DFT results

In5N4P (R3m), -1.5% uniaxial strain along [0001] | GFN1-xTB (tight binding) | energy relative to the unstrained structure 1.080 meV atom⁻¹ | axial stress under uniaxial loading (tensile positive) -1.310 GPa